* silicon diffusion along the CSL heterointerface of Ru(0001) and Ti-terminated TiN(111), lattices matched 16:13 by surface cells, in-plane rotation 13.9°, TiN lattice strained to fit by 0.3% and 0.3%: r2SCAN meta-GGA (remark: this method missed its lab check; an idealized interface) activation energy for migration of the Si–vacancy pair on Ru sites along [2-1-10] 2.07 eV, activation energy for migration of the Si–vacancy pair on Ru sites along [01-10] 2.07 eV